With GGA-PBEsol, we obtain for Co-doped Σ5 (210)[001] symmetric tilt grain boundary in fcc Cu (GB solute coverage = 1.17 atoms nm⁻²) (remark: the same calculation in r2SCAN missed its lab check; the solute's site lies off the boundary plane) a most negative segregation energy among the sites, from the most stable site in bulk Cu (negative = attractive) of 0.12 eV.